Calculations on γ-CuTi-type AgTi (under uniaxial strain of +2.4% in the [110] direction) with PBEsol+DMFT yield a max. long-lived d moment (PM state) of 0.021 Bohr magnetons, an instantaneous d-shell moment (maximum over sites) of 1.674 Bohr magnetons and an effective mass enhancement of 1.129.